DFT results

## NiAl [No. 221], large 1-ML-high island on the (110)-oriented surface, unreconstructed, Wulff shape at 0 K from the step along [1-10], the step along [1-11] and the step along [001]
r2SCAN+rVV10 on rescaled PBEsol geometries results
remark: this method missed its lab check
maximum-to-minimum width ratio of the island: 1.47
proportion of the island's total edge length in steps running along [1-10]: 41 %
proportion of the island's total edge length in steps running along [1-11]: 7 %
proportion of the island's total edge length in steps running along [001]: 51 %